Simulation summary

compound	case	theory	d(Ru–F) for the bond broken by the reaction [Å]	MBO(Ru–F) for the bond broken during the reaction	d(Al–Cl) for the bond broken by the reaction [Å]	MBO(Al–Cl) for the bond broken during the reaction	Ru-Cl internuclear distance for the bond formed in going from reactants to products [Å]	MBO(Ru–Cl) for the bond formed during the reaction
entrance-channel complex of the gas-phase RuF5 + Al(CH3)2Cl → RuClF4 + Al(CH3)2F exchange reaction	quartet state	ωB97X-D3(BJ)	2.11	0.27	2.10	1.20	5.09	0.00